First-principles data

rev-vdW-DF2 predicts that MoF6 adsorbed on Mo(321) precovered with 5.4 Si per nm² (1.11 nm² cell) has a shortest bond from adsorbate F to surface Si of 1.76 Å, a shortest bond from adsorbate F to surface Mo of 2.12 Å and a longest Mo-F bond length within the adsorbate of 2.23 Å.
rev-vdW-DF2 predicts that MoF5 adsorbed on the Cl-precovered (6.5 nm⁻²), Si-terminated (112) surface of tetragonal MoSi2 (1.24 nm² cell) (remark: the surface itself rearranges; the layer rearranges into a higher form than its reference, and a lower one may exist; may include a further rebuilding of the surface) has a shortest bond from adsorbate F to surface Si of 1.69 Å and a longest Mo-F bond length within the adsorbate of 2.33 Å.